Simulation summary

free-standing TiO$_2$(001) thin film (rutile, P42/mnm, 10 cation layers), 2×2 cell, with 4 × (O replaced by 2 F) on each face per 84 Å² cell by one-shot HSE06 on r²SCAN+rVV10 orbitals and geometries (remark: not checked against measurements; these methods wrongly put other TiO2 phases below rutile) -> energy relative to the bulk rutile (P42/mnm) phase and free HF and H2O at 0 K -63.2 meV per cation